First-principles data

4H-silicon carbide, Cl_C–Ti_Si complex, 4H polytype, charge +1, spin 1, on the quasi-cubic site of C and the quasi-cubic site of Si, about Cs symmetry, nucleus: Si with 4 C at 1.89 to 1.90 Å and 1 Si at 2.62 Å, 5.75 Å from the atom with the most spin, mean of 2 alike / HSE06 hybrid DFT (remark: the ground state is unsure; the isotropic part lacks core polarization) / isotropic ²⁹Si hyperfine coupling a -8.58 MHz / axial ²⁹Si hyperfine coupling b (A∥ = a + 2b) -0.84 MHz